Simulation summary

hexagonal pentatitanium trisilicide (Ti5Si3) (P63/mcm), neutral Ti vacancy (V(Ti)) by optB86b-vdW on r²SCAN geometries (remark: not checked against measurements) → E_form vs. elemental bulk Ti 2.82 eV
gas-phase reaction Rh(CO)3(NO) → Rh(CO)3 + NO by a collision-limit estimate on CCSD(T)//PBE0-D3(BJ) (remark: not checked against measurements) → log10 of the upper-bound first-order rate constant (s⁻¹) in the high-pressure limit at 200 °C 1.0, log10 of the upper-bound first-order rate constant (s⁻¹) in the high-pressure limit at 300 °C 4.1, log10 of the upper-bound first-order rate constant (s⁻¹) in the high-pressure limit at 400 °C 6.4
clean Si(001)-2×1, with its top three layers of Ge, reaction SiH2Cl2(g) → SiH2Cl* + Cl* (dissociative adsorption; the two halves go to facing atoms of two dimer rows) at whichever two nearby dimer atoms give the lowest path (bare Ge and bare Ge), 2.36 nm² cell by rev-vdW-DF2//r²SCAN+rVV10 (remark: not checked against measurements) → adsorption energy before reaction (negative if bound) -0.41 eV, reaction energy ΔE, separated reactants → product -0.90 eV
Mo(110)-(2×1)-O (θ = 1/2, 3-fold hollow sites), C atom (in C2H5S; bonded to 3 H and C) of reacted EtSH (split into C2H5S (on Mo) and H (on Mo)), coverage 0.89 per nm² by r²SCAN ΔSCF on r²SCAN+rVV10 geometries (remark: its lab check passed, but had no case like this; other products may be lower; the hole is probably overscreened in this small cell) → C 1s binding energy (referenced to the Fermi level, calibrated to one measured line) 284.96 eV
α-cristobalite SiO2(101) with a single-silanol density of 4.9 nm⁻², band of the bend of OH bonded to Si (mixed with the motion of the slab's own bonds; Si-O stretch of OH bonded to Si; 2 modes per cell) at the reacting site before the step O-H* + Hf(NEtMe)4 → O-Hf(NEtMe)3* + HNEtMe, 1.6 nm² cell by r²SCAN+rVV10 (remark: such values missed their lab check in r2SCAN+rVV10) → intensity-weighted average harmonic wavenumber 982 cm^-1, harmonic wavenumber with deuterium substituted for hydrogen 770 cm^-1
gaseous SiClBr2I, name: dibromochloroiodosilane by ωB97M-V//ωB97X-D3(BJ) → E(cation, optimized) − E(cation, neutral geometry) -0.40 eV, anion relaxation energy (E_relaxed − E_neutral geometry) -1.22 eV
reaction Ti(N(CH3)2)3(Cp)* → Ti(N(CH3)2)3* + (Cp)* on Si-terminated C54-TiSi2(111) by RPBE//rev-vdW-DF2 (remark: a much lower path may exist; DFT didn't follow the whole path) → ETS − E(gas-phase reactant) 1.80 eV
Ca-substituted m-phase HfO2 (P21/c) with a Ca cation fraction of 3.12% and a compensating O-vacancy fraction of 1.56%, clamped to the polar phase's (111) plane at +1% biaxial strain, in its own lowest orientation, one quasi-random Hf31CaO63 cell by r²SCAN (remark: not checked against measurements) → energy difference from the polar Pca2_1 film, E − E_film(Pca2_1) 26.4 meV per formula unit